Calculated properties

compound  space group  functional  remark  energy of mixing ΔE_mix (reference states: Ti3Pd3GeSi2 and Zr3Pd3GeSi2, both in space group Imm2) [meV per atom]
orthorhombic Zr2TiPd3GeSi2  No. 44  HSE06  doubtful: it includes the strain energy of another functional's geometry  9.585